Calculated properties

A C atom (in C6H20HfLaN3O2; bonded to 3 H, N and La) of the adsorbed product of the step La-O-H* + Hf(NMe2)4 → La-O-Hf(NMe2)3* + HNMe2 (earlier: LaCp3 binds at O-H and loses Cp as CpH, then H2O replaces the grafted group's Cp with OH, releasing CpH (twice)) on α-cristobalite SiO2(101) slab with single (Q3) silanols at a coverage of 4.9 nm⁻² (surface coverage 0.61 nm⁻²) was studied in r2SCAN on r2SCAN+rVV10 geometries (remark: the product may have lower forms; less sure, as electrons probably drifted into a level that the hole pulls down), where its final-state Bader charge of C, including the core-hole charge equals -0.79 e and its extra electrons in the adsorbate's Bader volumes with the core hole relative to the ground state (overestimate of charge transfer) equals 0.10.